Computed values

Be2TcSc in Fm-3m
functional: DFT-r2SCAN
net magnetization: 0.00 μB per atom

YCI in C2/m
functional: DFT-PBEsol
net magnetization: 0.00 μB per atom